Calculated properties

compound & symmetry & system & method & remark & result \\
\hline
amorphous phase of In-Ga-Zn-O with 5:1:3 cation stoichiometry & - & In atom (bonded to 5 O; 3.85 Å from the defect) at an O vacancy holding one H (charge +1; as H on metal; the missing O was bonded to 3 In and 1 Zn; nearest metals In at 2.0 Å, In at 2.4 Å, In at 2.5 Å, Zn at 2.9 Å and In at 3.4 Å) & r²SCAN & not checked against measurements; a learned potential made the glass; the structure isn't a minimum in HSE06; without the cell's charged background, about 0.2 eV higher per unit of positive charge; with the core hole its sign may differ & initial-state In 1s core-level binding energy shift relative to the In average in the defect-free film 0.49 eV; initial-state In 1s core-level shift (CLS) from the same atom's binding energy in the pristine structure -0.06 eV \\
anatase TiO$_{2}$ & I4$_{1}$/amd, No. 141 & Si interstitial, in the growth that favours it most, with chemical potentials relative to the elements of -1.08 eV for Si & r2SCAN with HSE06 band edges + a hydrogenic model with r2SCAN's band mass & a lower state may be missing; not checked against measurements & E$_{f}$(q = +3, E$_{F}$ = E$_{VBM}$) -9.90 eV; E$_{f}$(q = +2, E$_{F}$ = E$_{VBM}$) -6.31 eV; E$_{f}$(q = +1, E$_{F}$ = E$_{VBM}$) -2.69 eV; E$_{f}$(q = 0, E$_{F}$ = E$_{VBM}$) 0.94 eV \\
polar orthorhombic (Pca21) Hf0.5Zr0.5O2 with La on 12.5% of the cation sites and W on 6.25% of the cation sites & - & stress-free, one quasi-random Hf13Zr13La4W2O64 cell & r2SCAN+rVV10 & not checked against measurements & ε$_{∞}$ (mean) 4.94 \\
B4C & Cm & interstitial Al & DD-RSH-CAM & a lower state may be missing; a further charge may be stable; this method missed its lab check & most positive thermodynamically stable charge state 3 e \\